According to RPBE at r²SCAN's lattice, a B–vacancy defect pair (B_{Si}–V_{O}) in α-quartz silicon dioxide (charge +1, C1 symmetry, local vibrational mode: the 3rd highest of 4, in a phonon gap) (remark: its lab check passed, but had no case like this) has a harmonic vibrational wavenumber of 898 cm⁻¹. At the rev-vdW-DF2 level, the band of the Si-O stretch of OH bonded to Si (mixed with the motion of the slab's own bonds; one mode per cell) on (111) face of silicon with one OH grafted onto each outermost silicon atom (cell area 1.2 nm²) (remark: an idealized termination) shows an ω_harm of 822 cm⁻¹.